Relaxed structures from a DFT study of In on Al's site near the interface of Al2O3 on As-terminated In0.5Ga0.5As(001)

They can include metastable forms and reference structures, such as a clean host or a free molecule. Learned potentials proposed many of the starting structures, and made any amorphous part.

A periodic cell (Al57As56Ga24H4In25O81, charge -1, net moment 1 μB), relaxed in HSE06:
247
Lattice="11.849 0 0 0 11.7451 0 -0.5169 -0.4714 31.2563" pbc="T T T"
As 4.153 4.702 0.221
As 0.946 0.744 0.252
As 7.965 2.03 0.316
As 8.089 7.682 0.288
As 10.664 4.833 0.407
H 5.269 5.716 0.419
As 0.665 6.5 0.492
As 3.478 9.333 0.649
As 9.566 9.644 0.665
In 11.808 2.758 1.582
In 5.802 8.699 1.571
Ga 2.668 11.458 1.614
In 5.745 2.909 1.702
Ga 8.517 -0.026 1.774
Ga 2.623 5.72 1.908
Ga 9.007 5.917 1.878
In 11.683 8.599 1.889
As 4.12 1.299 3.03
As 10.1 1.37 3.119
As 7.39 4.403 3.128
As 4.197 7.186 3.191
As 7.246 10.158 3.235
As 1.42 4.123 3.308
As 1.396 10.123 3.301
As 10.147 7.271 3.526
Ga 8.708 2.824 4.587
Ga 2.862 2.732 4.686
In 5.733 5.724 4.704
Ga 2.817 8.642 4.68
In 11.613 11.622 4.678
In 5.671 11.669 4.664
In 11.735 5.651 4.797
Ga 8.667 8.751 4.781
As 1.434 1.304 6.136
As 7.335 1.372 6.095
As 4.188 4.214 6.171
As 10.04 4.232 6.169
As 1.465 7.196 6.18
As 7.296 7.236 6.175
As 4.138 10.158 6.152
As 10.061 10.189 6.208
Ga 8.693 -0.074 7.613
In 11.695 2.79 7.61
Ga 2.815 5.717 7.614
Ga 8.692 5.765 7.613
In 11.687 8.676 7.631
Ga 2.779 11.603 7.637
In 5.785 2.793 7.661
In 5.736 8.72 7.657
As 4.165 1.324 9.103
As 10.085 1.349 9.078
As 1.422 4.287 9.072
As 7.34 4.318 9.108
As 4.155 7.196 9.077
As 10.064 7.224 9.09
As 1.42 10.151 9.111
As 7.346 10.207 9.091
Ga 2.8 2.83 10.537
Ga 8.742 2.846 10.526
Ga 2.794 8.649 10.55
In -0.172 -0.106 10.572
In 5.781 -0.096 10.614
In 11.649 5.731 10.552
In 5.727 5.773 10.598
Ga 8.713 8.738 10.563
As 1.407 1.416 12.001
As 7.383 1.445 12.027
As 10.096 4.24 12.043
As 1.383 7.203 11.999
As 7.324 7.274 12.019
As 4.213 10.085 11.988
As 4.156 4.261 12.055
As 10.088 10.199 12.051
Ga 2.837 -0.115 13.309
Ga 8.679 5.746 13.407
Ga 8.775 0.025 13.503
Ga 2.708 5.707 13.469
In -0.166 8.693 13.504
In -0.16 2.821 13.607
In 5.824 2.882 13.581
In 5.797 8.718 13.615
As 4.183 1.281 14.807
As 1.442 10.298 14.791
As 4.051 7.172 14.891
As 9.994 7.187 14.862
As 7.417 10.36 14.942
As 1.395 4.304 15.103
As 7.334 4.482 15.063
As 10.128 1.397 15.16
Ga 2.891 8.911 16.219
Ga 8.829 8.85 16.304
Ga 2.811 2.617 16.377
In 5.662 -0.081 16.495
Ga 8.707 3.005 16.51
In 11.561 5.84 16.464
In -0.061 -0.173 16.594
In 5.524 5.806 16.577
As 0.806 8.023 17.436
As 6.608 8.061 17.515
As 2.167 0.627 17.717
As 4.622 3.583 17.672
As 4.673 9.63 17.823
H 8.473 0.499 17.917
As 7.335 1.511 17.894
As 10.708 9.505 17.896
As 10.06 4.587 18.245
H 1.14 7.724 18.884
Al 3.156 3.83 19.492
O 1.512 4.544 19.738
O 9.727 11.429 19.716
Al -0.097 3.691 19.826
O 6.939 5.942 19.758
O 4.513 0.274 19.876
O 0.082 1.911 19.931
Al 6.897 8.013 19.924
Al 1.628 0.966 20.048
Al 8.682 5.866 19.956
Al 7.525 2.071 20.347
O 6.87 9.824 20.324
O 9.315 2.455 20.406
O 8.731 7.644 20.406
Al 10.443 1.047 20.462
O 3.864 5.135 20.57
Al 8.381 10.791 20.566
O 2.822 2.361 20.735
O 5.854 2.772 20.705
Al 5.358 10.786 20.744
Al 5.522 5.771 20.762
Al 4.564 1.556 21.04
Al 2.118 5.776 20.997
O 5.438 7.523 21.005
O 7.572 0.479 21.119
O 1.304 -0.223 21.274
O 2.585 7.442 21.406
O 11.223 3.882 21.544
O 8.878 5.178 21.606
O 0.365 6.368 21.553
Al 9.79 8.321 21.704
Al 9.423 3.483 21.882
O -0.348 8.878 21.867
Al 4.093 8.126 22.01
O 4.496 9.809 22.01
O 9.101 9.94 21.966
O 5.309 0.291 22.186
O 10.669 0.713 22.193
O 7.726 2.896 22.2
O 6.242 5.258 22.345
Al 6.04 3.489 22.405
Al 1.035 7.8 22.406
Al 0.613 10.392 22.369
Al 2.626 3.116 22.519
O 1.962 4.716 22.46
O 4.334 2.678 22.636
Al 0.181 5.01 22.628
Al 7.928 5.982 22.953
O 9.204 7.329 23.073
O 1.836 9.327 23.092
In 7.198 1.031 23.154
Al 11.387 1.829 23.314
O 1.257 2.373 23.313
Al 9.712 10.714 23.422
O 10.049 2.989 23.54
Al 4.648 10.926 23.458
O 4.072 7.616 23.743
O 11.428 10.704 23.88
O 1.224 7.146 24.083
O 8.798 0.235 24.173
O 6.045 3.227 24.227
O 7.028 7.128 24.245
O 3.806 0.581 24.259
O 11.388 5.1 24.313
O 8.297 4.883 24.391
Al 4.54 2.195 24.524
O 6.163 10.648 24.477
Al 2.548 8.502 24.561
O 3.163 3.385 24.733
Al 8.664 7.891 24.705
O 8.874 9.627 24.682
Al 9.903 4.168 24.835
Al 5.357 7.124 24.832
O 3.767 9.95 24.805
O -0.049 1.451 25.022
Al 6.71 4.541 25.15
Al 1.515 2.467 25.197
Al 7.778 10.97 25.325
Al -0.083 -0.237 25.421
O 5.178 5.449 25.422
Al 0.822 5.916 25.363
Al 3.076 -0.266 25.698
Al 3.61 4.65 25.899
O 2.509 5.944 25.986
O 9.461 7.131 26.016
Al 5.352 9.92 25.959
O 1.4 10.798 25.982
O 0.945 3.806 26.206
O 7.797 0.986 26.312
O 2.452 1.353 26.258
O 4.939 2.055 26.314
O 5.277 8.138 26.277
O 2.171 8.45 26.303
O 9.743 3.283 26.377
O 10.407 -0.017 26.556
Al 9.468 1.499 26.683
O 6.931 3.894 26.739
O 7.049 10.105 26.699
Al 6.575 2.129 26.87
O 0.283 6.655 26.902
O 4.406 11.119 26.904
Al 10.607 7.529 27.23
O 11.17 9.214 27.33
Al 1.148 9.575 27.358
O 3.417 3.868 27.519
Al 2.136 7.011 27.472
Al 3.468 2.053 27.558
Al 1.128 3.69 27.963
Al 5.233 7.615 28.011
Al 10.64 10.77 28.06
Al 9.675 3.651 28.255
Al 6.765 4.748 28.299
O 3.833 6.55 28.261
O 6.595 6.5 28.312
O 9.395 1.898 28.441
Al 7.637 10.004 28.359
O 0.483 11.086 28.436
O 1.812 2.118 28.601
O 6.892 2.11 28.588
O 11.331 4.098 28.607
O 8.295 8.46 28.578
O 8.466 4.863 28.74
O 1.658 5.306 28.741
O 1.81 8.456 28.656
O 9.039 11.09 28.749
Al 4.748 11.227 28.665
O 10.308 6.74 28.816
O 4.742 9.147 28.797
O 4.436 1.355 28.91
Al 3.603 4.931 29.014
Al 8.406 6.801 29.074
O 6.532 11.231 29.052
Al 7.994 0.813 29.24
O 5.384 4.128 29.203
O 2.998 11.033 29.222
Al -0.129 5.71 29.333
Al 1.557 0.448 29.372
Al 3.098 9.26 29.592
Al 5.597 2.398 29.771
H 9.457 9.385 30.493

A periodic cell (Al57As56Ga24H4In25O81, charge -2), relaxed in HSE06:
247
Lattice="11.849 0 0 0 11.7451 0 -0.5169 -0.4714 31.2563" pbc="T T T"
As 4.155 4.729 0.236
As 0.911 0.725 0.279
As 7.96 2.071 0.289
As 8.083 7.703 0.302
As 10.664 4.856 0.437
H 5.265 5.751 0.425
As 0.669 6.518 0.525
As 3.445 9.319 0.666
As 9.566 9.664 0.67
In 11.807 2.766 1.587
In 5.787 8.718 1.571
Ga 2.654 11.457 1.625
In 5.749 2.923 1.68
Ga 8.511 0.005 1.753
Ga 2.627 5.738 1.924
Ga 8.999 5.933 1.896
In 11.68 8.618 1.902
As 4.124 1.311 3.019
As 10.09 1.386 3.119
As 7.383 4.412 3.132
As 4.2 7.2 3.205
As 7.247 10.18 3.223
As 1.425 4.129 3.312
As 1.393 10.131 3.322
As 10.145 7.289 3.537
Ga 8.704 2.835 4.589
In 5.673 -0.061 4.658
Ga 2.869 2.737 4.681
In 5.736 5.734 4.71
Ga 2.819 8.65 4.692
In 11.604 11.638 4.678
In 11.738 5.66 4.795
Ga 8.662 8.77 4.779
As 1.441 1.309 6.129
As 7.338 1.378 6.096
As 4.146 10.168 6.149
As 4.194 4.217 6.17
As 10.045 4.239 6.164
As 1.469 7.199 6.184
As 7.301 7.247 6.173
As 10.063 10.198 6.208
Ga 8.7 -0.068 7.615
In 11.704 2.795 7.602
Ga 2.824 5.719 7.613
Ga 8.7 5.773 7.608
In 11.691 8.684 7.63
Ga 2.785 11.608 7.633
In 5.792 2.801 7.663
In 5.742 8.729 7.656
As 4.175 1.324 9.096
As 10.103 1.35 9.071
As 1.435 4.285 9.064
As 7.353 4.325 9.102
As 4.168 7.197 9.07
As 10.072 7.226 9.083
As 1.431 10.155 9.105
As 7.356 10.208 9.087
Ga 2.816 2.83 10.532
Ga 8.76 2.848 10.516
In 11.659 5.727 10.539
Ga 2.808 8.65 10.543
In -0.156 -0.103 10.576
In 5.794 -0.092 10.61
In 5.743 5.779 10.6
Ga 8.721 8.735 10.56
As 1.43 1.418 11.998
As 7.405 1.445 12.009
As 10.114 4.237 12.031
As 4.181 4.252 12.043
As 1.403 7.19 11.975
As 7.341 7.272 12.024
As 4.233 10.082 11.976
As 10.098 10.193 12.037
Ga 2.873 -0.112 13.307
Ga 8.696 5.73 13.411
Ga 8.786 0.018 13.494
Ga 2.731 5.698 13.451
In -0.158 8.67 13.474
In -0.14 2.823 13.603
In 5.858 2.879 13.578
In 5.816 8.729 13.622
As 1.449 10.279 14.734
As 4.237 1.274 14.802
As 4.068 7.164 14.865
As 10.014 7.173 14.852
As 7.421 10.381 14.945
As 10.14 1.393 15.136
As 1.428 4.3 15.086
As 7.364 4.465 15.073
Ga 2.906 8.918 16.174
Ga 8.837 8.85 16.275
Ga 2.851 2.606 16.365
In -0.045 -0.191 16.537
Ga 8.732 2.977 16.537
In -0.255 5.83 16.456
In 5.691 -0.042 16.571
In 5.535 5.801 16.567
As 0.821 8.032 17.405
As 6.618 8.067 17.482
As 2.194 0.579 17.615
As 4.65 3.593 17.661
As 4.667 9.622 17.782
H 8.551 0.468 17.942
As 10.714 9.506 17.857
As 7.415 1.484 17.975
As 10.126 4.534 18.23
H 1.157 7.748 18.854
Al 3.207 3.789 19.525
O 6.984 5.914 19.655
O 4.729 0.273 19.75
Al -0.014 3.645 19.83
O 1.565 4.532 19.761
O 9.746 11.337 19.845
O 0.157 1.87 19.858
Al 8.721 5.841 19.869
Al 6.92 8.029 19.893
Al 1.726 0.932 19.957
O 6.89 9.818 20.332
O 8.74 7.611 20.366
Al 10.586 0.945 20.469
Al 7.583 2.018 20.494
O 2.931 2.262 20.52
O 9.417 2.307 20.494
O 3.907 5.145 20.555
O 5.913 2.759 20.72
Al 5.578 5.755 20.672
Al 8.365 10.789 20.701
Al 5.391 10.803 20.779
O 5.465 7.503 20.949
Al 4.584 1.547 20.96
Al 2.169 5.786 20.996
O 1.369 11.399 21.072
O 7.559 0.449 21.307
O 2.598 7.472 21.385
O 9.028 5.138 21.498
O 0.393 6.368 21.54
O 11.319 3.829 21.551
Al 9.731 8.265 21.704
O 11.42 8.872 21.796
Al 9.511 3.432 21.872
Al 4.132 8.098 21.989
O 4.537 9.768 22.021
O 5.156 0.282 22.142
O 9.019 9.84 22.064
O 11.049 0.549 22.16
O 7.794 2.955 22.199
O 6.358 5.286 22.219
Al 1.013 7.884 22.321
Al 0.444 10.516 22.268
Al 6.075 3.511 22.412
O 2.036 4.806 22.517
O 4.351 2.722 22.602
Al 0.24 5.004 22.615
Al 8.02 5.79 22.828
Al 2.753 3.303 22.952
O 1.727 9.438 23.035
O 9.018 7.287 23.078
Al -0.344 1.789 23.283
In 7.092 1.111 23.376
O 1.297 2.46 23.374
Al 4.589 10.952 23.445
O 10.136 2.894 23.524
Al 9.562 10.425 23.612
O 4.029 7.63 23.743
O 11.28 10.503 23.95
O 1.161 7.263 24.031
O 8.739 0.07 24.196
O 5.938 3.622 24.208
O 3.798 0.621 24.303
O 8.413 4.831 24.316
O 11.426 5.099 24.3
Al 4.749 2.183 24.492
Al 2.449 8.61 24.507
O 6.087 10.58 24.494
O 6.916 6.781 24.569
O 3.181 3.361 24.75
Al 9.962 4.097 24.814
Al 8.535 7.681 24.794
O 8.678 9.43 24.814
O 3.688 9.979 24.798
O 0.018 1.299 24.95
Al 5.181 7.104 24.948
Al 6.718 4.869 25.142
Al 1.489 2.365 25.265
Al 0.746 6.1 25.301
Al -0.143 -0.353 25.4
Al 7.67 10.917 25.361
Al 3.045 -0.249 25.705
O 5.026 5.508 25.655
Al 3.534 4.619 25.957
O 2.372 5.875 25.979
Al 5.269 9.928 25.978
O 1.371 10.768 25.989
O 9.441 7.011 26.075
O 2.45 1.317 26.339
O 4.957 2.128 26.332
O 0.876 3.612 26.295
O 5.175 8.178 26.331
O 2.123 8.416 26.271
O 7.803 0.985 26.352
O 9.757 3.246 26.372
O 10.414 -0.021 26.583
Al 9.468 1.476 26.708
O 6.978 4.012 26.678
Al 6.622 2.237 26.79
O 6.948 10.121 26.763
O 0.228 6.69 26.898
O 4.346 11.115 26.938
Al 10.554 7.53 27.279
O 11.132 9.214 27.334
Al 1.122 9.554 27.351
Al 2.082 6.989 27.464
Al 3.481 2.042 27.585
O 3.337 3.846 27.571
Al 1.098 3.633 28.015
Al 5.178 7.618 28.043
Al 10.627 10.769 28.083
Al 9.65 3.658 28.238
Al 6.745 4.784 28.266
O 3.776 6.546 28.267
O 6.569 6.538 28.347
Al 7.615 10.005 28.386
O 9.389 1.904 28.459
O 6.896 2.172 28.533
O 0.473 11.055 28.471
O 1.8 8.458 28.645
O 8.328 8.468 28.564
O 1.809 2.089 28.687
O 11.295 4.082 28.655
O 8.445 4.88 28.749
Al 4.736 11.233 28.69
O 1.607 5.299 28.765
O 9.018 11.098 28.756
O 4.447 1.357 28.933
O 10.301 6.741 28.872
O 4.724 9.146 28.852
Al 3.562 4.932 29.028
Al 8.39 6.808 29.095
O 6.52 11.247 29.09
Al 7.966 0.84 29.195
O 5.363 4.153 29.178
O 2.995 11.039 29.281
Al 1.542 0.428 29.401
Al -0.157 5.684 29.376
Al 3.07 9.263 29.608
Al 5.616 2.428 29.728
H 9.466 9.382 30.496

A periodic cell (Al57As56Ga24H4In25O81, charge -2), relaxed in HSE06:
247
Lattice="11.849 0 0 0 11.7451 0 -0.5169 -0.4714 31.2563" pbc="T T T"
As 7.956 2.103 0.225
As 4.19 4.765 0.242
As 0.921 0.739 0.273
As 8.057 7.664 0.283
As 10.628 4.835 0.404
H 5.295 5.791 0.449
As 0.611 6.517 0.447
As 9.532 9.636 0.639
As 3.459 9.319 0.674
In 11.802 2.777 1.572
In 5.747 2.927 1.646
In 5.792 8.704 1.576
Ga 2.652 11.455 1.619
Ga 8.505 0.005 1.7
Ga 2.595 5.781 1.859
Ga 8.982 5.918 1.881
In 11.656 8.604 1.867
As 4.115 1.322 3.002
As 10.071 1.388 3.089
As 7.365 4.404 3.126
As 4.175 7.2 3.195
As 7.243 10.193 3.203
As 1.42 4.159 3.277
As 1.366 10.12 3.296
As 10.126 7.285 3.518
In 5.654 -0.061 4.635
Ga 8.685 2.83 4.572
In 11.579 11.634 4.649
Ga 2.848 2.751 4.652
In 5.707 5.725 4.694
Ga 2.793 8.651 4.676
In 11.719 5.662 4.775
Ga 8.646 8.772 4.759
As 1.412 1.318 6.102
As 7.313 1.379 6.082
As 10.023 4.242 6.148
As 4.12 10.174 6.132
As 4.164 4.218 6.164
As 1.443 7.202 6.173
As 7.274 7.25 6.153
As 10.039 10.202 6.195
Ga 8.67 -0.065 7.599
In 5.765 2.798 7.648
In 11.676 2.797 7.588
Ga 2.793 5.723 7.602
Ga 8.672 5.776 7.59
In 5.712 8.73 7.638
In 11.664 8.686 7.614
Ga 2.756 11.616 7.611
As 4.143 1.329 9.086
As 10.065 1.357 9.061
As 1.4 4.292 9.057
As 7.321 4.327 9.09
As 4.134 7.205 9.062
As 10.041 7.232 9.071
As 1.401 10.161 9.091
As 7.322 10.215 9.074
Ga 2.781 2.836 10.519
Ga 8.72 2.852 10.511
In 11.625 5.737 10.534
Ga 2.769 8.655 10.535
Ga 8.689 8.745 10.543
In 5.757 -0.091 10.601
In 11.655 -0.1 10.554
In 5.705 5.778 10.583
As 1.383 1.427 11.979
As 7.361 1.451 12.013
As 10.076 4.244 12.026
As 4.136 4.262 12.038
As 1.361 7.202 11.983
As 7.303 7.281 11.998
As 4.188 10.091 11.973
As 10.068 10.2 12.029
Ga 2.81 -0.104 13.291
Ga 8.658 5.752 13.387
Ga 8.758 0.026 13.486
Ga 2.682 5.698 13.46
In -0.195 8.688 13.489
In -0.172 2.833 13.595
In 5.802 2.886 13.577
In 5.769 8.716 13.599
As 4.149 1.291 14.793
As 1.407 10.306 14.758
As 4.024 7.167 14.867
As 9.976 7.173 14.852
As 7.399 10.354 14.913
As 7.314 4.501 15.044
As 10.121 1.398 15.139
As 1.377 4.298 15.11
Ga 2.88 8.936 16.174
Ga 8.783 8.823 16.284
Ga 2.788 2.595 16.41
In 5.631 -0.094 16.453
Ga 8.699 3.016 16.47
In 11.543 5.838 16.481
In -0.073 -0.174 16.591
In 5.486 5.808 16.574
As 0.788 8.036 17.414
As 6.577 8.057 17.506
As 2.144 0.591 17.743
As 4.585 3.604 17.68
As 7.3 1.541 17.815
As 4.631 9.64 17.791
H 8.435 0.522 17.865
As 10.671 9.5 17.851
As 10.07 4.579 18.284
H 1.118 7.753 18.865
Al 3.18 3.803 19.574
O 9.771 -0.241 19.672
O 1.543 4.561 19.799
O 6.961 5.963 19.79
Al -0.061 3.731 19.882
Al 6.913 7.98 19.924
O 4.599 0.248 20.04
O 0.091 1.952 19.956
Al 8.707 5.86 20.009
Al 1.647 0.998 20.095
Al 7.46 2.048 20.259
O 6.944 9.756 20.301
O 9.247 2.458 20.426
O 8.781 7.634 20.403
Al 8.429 10.768 20.434
Al 10.45 1.106 20.457
O 2.87 2.318 20.649
O 3.897 5.142 20.611
O 5.866 2.818 20.696
O 7.38 0.372 20.837
Al 5.547 5.784 20.816
Al 5.66 10.953 20.914
Al 2.176 5.787 21.05
O 5.454 7.538 21.021
Al 4.558 1.598 21.104
O 1.205 -0.18 21.308
O 2.618 7.475 21.428
O 11.214 3.856 21.606
O 0.401 6.351 21.574
O 8.88 5.179 21.673
Al 9.808 8.37 21.695
O -0.321 8.861 21.84
Al 9.378 3.466 21.933
O 9.162 10.009 21.88
Al 4.133 8.211 22.017
O 4.59 9.894 22.023
O 10.566 0.794 22.226
O 7.705 2.78 22.264
O 5.515 0.396 22.408
Al 6.054 3.477 22.423
O 6.287 5.261 22.371
Al 1.056 7.801 22.414
Al 0.575 10.38 22.384
O 2.006 4.76 22.538
O 4.353 2.663 22.625
Al 0.21 5.002 22.659
Al 2.732 3.239 22.922
Al 7.954 6.054 23.022
In 7.54 0.882 23.124
O 9.165 7.468 23.087
O 1.806 9.342 23.121
Al 11.399 1.892 23.312
Al 9.587 10.948 23.322
O 1.246 2.434 23.37
Al 4.679 10.919 23.519
O 10.014 2.986 23.602
O 4.074 7.637 23.745
O 11.316 10.748 23.843
O 1.242 7.142 24.097
O 6.024 3.289 24.193
O 7.017 7.198 24.244
O 3.716 0.55 24.268
O 11.408 5.094 24.336
O 8.334 4.934 24.43
O 6.086 10.289 24.448
Al 4.742 2.007 24.627
Al 2.536 8.493 24.585
O 3.175 3.336 24.724
Al 8.576 8.158 24.668
O 8.77 9.96 24.651
Al 5.349 7.12 24.839
Al 9.921 4.179 24.89
O 3.691 9.929 24.857
O 6.276 0.979 25.022
O -0.08 1.416 25.006
Al 6.728 4.536 25.136
Al 1.487 2.414 25.264
Al 7.456 11.152 25.348
Al -0.077 -0.288 25.401
Al 0.859 5.906 25.374
O 5.203 5.441 25.47
Al 3.033 -0.294 25.718
Al 3.669 4.546 25.956
O 2.538 5.859 26.014
O 9.394 7.392 25.961
Al 5.259 9.841 25.986
O 1.378 10.731 25.985
O 8.195 0.898 26.29
O 2.423 1.314 26.32
O 0.941 3.753 26.253
O 5.251 8.081 26.314
O 2.166 8.373 26.335
O 4.849 2.342 26.441
O 9.867 3.32 26.454
Al 6.649 1.954 26.554
O 7.062 3.788 26.649
O 10.615 0.007 26.677
O 6.931 10.175 26.742
Al 9.718 1.527 26.785
O 0.23 6.614 26.881
O 4.367 11.108 26.927
Al 10.585 7.546 27.17
O 11.195 9.189 27.371
Al 1.168 9.516 27.392
Al 2.177 6.934 27.523
Al 3.453 2.04 27.614
O 3.264 3.867 27.632
Al 1.218 3.721 28.005
Al 5.292 7.569 28.033
Al 10.7 10.736 28.118
Al 6.824 4.635 28.19
O 6.921 1.923 28.338
Al 9.753 3.657 28.327
O 6.625 6.393 28.256
O 3.901 6.501 28.296
Al 7.601 10.003 28.362
O 9.505 1.904 28.535
O 0.551 10.988 28.527
O 8.142 8.428 28.609
O 1.812 2.084 28.67
O -0.448 4.119 28.672
O 1.648 5.429 28.732
O 1.842 8.399 28.686
O 9.059 11.044 28.74
Al 4.762 11.194 28.685
O 8.483 4.812 28.75
O 10.251 6.747 28.752
O 4.76 9.097 28.814
O 4.43 1.303 28.937
Al 8.36 6.76 29.038
O 5.45 4.024 29.127
Al 3.713 4.904 29.06
O 6.531 11.193 29.134
Al 8.057 0.795 29.158
Al -0.117 5.788 29.25
O 3.036 10.991 29.291
Al 1.591 0.408 29.416
Al 5.728 2.285 29.592
Al 3.124 9.216 29.613
H 9.433 9.347 30.465

A periodic cell (Al58As56Ga24H4In24O81), relaxed in r2SCAN:
247
Lattice="11.849 0 0 0 11.7451 0 -0.5169 -0.4714 31.2563" pbc="T T T"
As 8.064 2.101 0.15
As 0.88 0.677 0.225
As 4.172 4.738 0.237
As 8.126 7.811 0.271
H 5.268 5.776 0.419
As 10.636 4.841 0.479
As 0.674 6.506 0.571
As 9.634 9.751 0.629
As 3.422 9.318 0.663
In 11.814 2.733 1.567
In 5.778 2.927 1.637
In 5.768 8.761 1.578
Ga 2.628 11.457 1.614
Ga 8.553 0.048 1.719
Ga 2.643 5.722 1.935
Ga 8.996 5.969 1.893
In 11.702 8.636 1.904
As 4.12 1.311 2.977
As 10.092 1.396 3.127
As 7.391 4.416 3.11
As 4.195 7.201 3.21
As 7.271 10.209 3.189
As 1.43 4.103 3.298
As 1.397 10.141 3.339
As 10.134 7.319 3.529
In 5.654 -0.07 4.623
Ga 8.694 2.84 4.583
Ga 2.864 2.716 4.666
In 5.717 5.706 4.698
Ga 2.811 8.641 4.697
In 11.581 11.625 4.689
In 11.72 5.644 4.759
Ga 8.641 8.773 4.771
As 1.432 1.297 6.124
As 7.318 1.366 6.072
As 4.136 10.161 6.141
As 4.168 4.195 6.164
As 10.027 4.238 6.154
As 1.448 7.178 6.165
As 7.283 7.232 6.155
As 10.03 10.186 6.213
Ga 8.658 -0.082 7.6
In 5.763 2.765 7.646
In 11.678 2.779 7.588
Ga 2.788 5.693 7.594
Ga 8.671 5.756 7.592
In 5.714 8.7 7.642
In 11.659 8.651 7.611
Ga 2.761 11.585 7.621
As 4.138 1.3 9.095
As 10.055 1.335 9.052
As 1.406 4.263 9.063
As 7.326 4.291 9.083
As 4.123 7.17 9.054
As 10.034 7.2 9.078
As 1.403 10.122 9.085
As 7.326 10.182 9.081
In 11.644 -0.137 10.526
Ga 2.771 2.797 10.522
Ga 8.715 2.817 10.503
In 11.614 5.694 10.531
Ga 2.756 8.608 10.523
Ga 8.68 8.701 10.543
In 5.743 -0.139 10.598
In 5.689 5.725 10.56
As 1.371 1.374 11.972
As 7.355 1.407 12
As 4.116 4.232 12.046
As 10.066 4.197 12.03
As 1.355 7.157 11.983
As 7.292 7.211 11.986
As 4.161 10.04 11.968
As 10.066 10.16 12.016
Ga 2.773 -0.169 13.278
Ga 8.746 -0.028 13.448
Ga 8.639 5.689 13.381
In 5.785 2.834 13.548
Ga 2.659 5.659 13.465
In -0.201 8.647 13.472
In -0.176 2.783 13.584
In 5.726 8.621 13.562
As 4.119 1.231 14.762
As 9.948 7.139 14.822
As 1.411 10.234 14.789
As 7.394 10.251 14.838
As 3.981 7.116 14.913
As 7.313 4.404 15.047
As 10.111 1.322 15.111
As 1.385 4.232 15.12
In 5.603 -0.245 16.311
Ga 8.755 8.767 16.267
Ga 2.828 8.857 16.266
Ga 2.779 2.495 16.406
In 11.519 5.797 16.413
Ga 8.704 2.904 16.451
In 5.491 5.715 16.544
In -0.112 -0.248 16.575
As 0.712 7.983 17.484
As 6.567 7.967 17.482
As 7.283 1.308 17.708
As 4.544 3.535 17.724
H 8.405 0.272 17.775
As 2.101 0.529 17.758
As 10.586 9.463 17.879
As 4.658 9.596 17.855
As 9.998 4.51 18.155
H 1.01 7.668 18.938
Al 3.015 3.984 19.44
O 6.824 5.88 19.745
O 1.432 4.729 19.828
Al 8.575 5.629 19.808
O -0.01 2.139 19.853
Al -0.189 3.907 19.895
Al 6.912 7.827 19.874
Al 1.495 1.167 19.987
Al 7.402 1.685 20.103
O 9.807 11.355 20.096
O 6.971 9.596 20.183
O 9.077 2.228 20.273
O 8.766 7.383 20.322
O 4.52 0.333 20.409
Al 10.563 1.067 20.548
O 2.757 2.48 20.517
O 3.855 5.208 20.511
Al 8.369 10.624 20.628
Al 5.654 10.806 20.632
O 6.079 2.702 20.804
Al 4.437 1.941 20.875
Al 5.494 5.739 20.872
O 7.155 0.137 20.956
Al 2.211 5.917 21.082
O 5.49 7.506 21.119
O 0.697 0.042 21.153
O 8.674 4.755 21.364
O 2.643 7.633 21.378
O 11.029 4.053 21.595
Al 9.779 8.089 21.609
O 0.472 6.347 21.705
Al 9.4 3.12 21.767
O 11.444 8.829 21.797
Al 4.177 8.333 22.019
O 8.984 9.647 21.99
O 4.789 10.041 22.057
Al 0.474 10.428 22.214
O 10.418 1.58 22.268
O 6.294 5.092 22.376
Al 1.068 7.899 22.366
Al 6.238 3.272 22.523
O 4.33 2.696 22.583
O 2.303 5.05 22.645
O 7.935 2.565 22.723
Al 0.368 4.857 22.718
Al 8.038 5.615 22.737
O 1.82 9.551 22.944
Al 2.731 3.42 22.983
O 9.095 7.057 22.956
O 0.99 3.109 23.116
Al -0.376 2.099 23.527
Al 9.58 10.308 23.473
Al 4.842 11.019 23.604
O 5.999 0.815 23.726
O 4.029 7.766 23.722
O 11.239 10.773 23.666
Al 7.673 1.368 24.002
O 8.503 -0.204 24.088
O 1.148 7.519 24.117
O 3.645 0.555 24.232
O 6.083 3.293 24.333
O 8.412 4.83 24.302
O -0.361 5.243 24.363
O 6.111 10.011 24.424
O 0.705 1.151 24.547
Al 4.741 1.975 24.494
O 6.933 6.779 24.588
Al 2.487 8.725 24.558
O 10.314 2.752 24.677
Al 8.66 7.387 24.691
O 8.925 9.149 24.686
O 3.093 3.221 24.781
O 3.766 9.988 24.845
Al 5.185 7.134 24.873
Al 6.656 4.865 25.052
Al 7.665 10.317 25.085
Al 0.012 -0.289 25.194
Al 9.997 4.56 25.179
O 4.909 5.445 25.29
Al 0.707 6.329 25.328
Al 1.657 2.273 25.529
Al 3.082 -0.323 25.739
O 7.997 1.748 25.741
O 1.402 10.624 25.825
Al 3.493 4.611 25.911
O 9.645 6.718 25.944
O 2.255 5.786 25.993
Al 5.278 9.788 26.031
O 10.606 0.314 26.305
O 5.016 2.018 26.308
O 2.272 8.379 26.328
Al 9.734 2.035 26.354
O 5.196 8.061 26.371
O 2.558 1.168 26.539
O 0.756 3.31 26.52
Al 6.665 2.475 26.662
O 9.707 3.856 26.744
O 6.828 4.26 26.706
O 7.071 10.069 26.673
O 4.458 11.054 26.937
O 0.224 6.85 26.955
O 11.111 9.325 27.159
Al 10.43 7.618 27.337
Al 1.121 9.501 27.305
O 3.461 3.816 27.516
Al 2.076 6.944 27.522
Al 3.62 2.009 27.68
Al 10.74 11.001 27.79
Al 5.152 7.603 28.104
Al 1.06 3.543 28.203
O 8.648 8.353 28.224
O 9.508 1.93 28.268
O 7.004 2.065 28.324
Al 6.746 4.907 28.346
O 3.8 6.48 28.254
Al 7.823 9.926 28.268
O 0.571 11.127 28.307
Al 9.669 3.727 28.511
O 6.588 6.649 28.47
O 9.142 11.111 28.508
O 1.643 5.277 28.743
O 1.766 8.454 28.671
Al 4.848 11.155 28.708
O 1.969 2.111 28.826
O 11.354 4.033 28.942
O 10.358 6.691 28.907
O 4.708 9.134 28.863
Al 8.148 0.836 29.027
O 4.607 1.28 28.967
Al 3.608 4.862 29.025
O 8.39 4.919 28.958
O 6.67 11.095 29.015
O 5.44 4.076 29.189
Al 8.48 6.816 29.189
O 3.053 11.041 29.268
Al 1.608 0.41 29.397
Al -0.079 5.707 29.445
Al 3.043 9.277 29.619
Al 5.835 2.348 29.656
H 9.553 9.487 30.455
